{"compound": "Pb₂TiNbO₆", "space_group": "Pmm2, no. 25", "method": "r2SCAN", "average DOS within approximately ±0.2 eV of the Fermi level [states/eV per atom]": 0.236}
{"compound": "HfMoO₅", "space_group": "C2/m, no. 12", "method": "PBEsol", "smallest first-neighbour distance of molybdenum [Å]": 1.774, "distance from molybdenum to the furthest atom in its first coordination sphere [Å]": 2.012}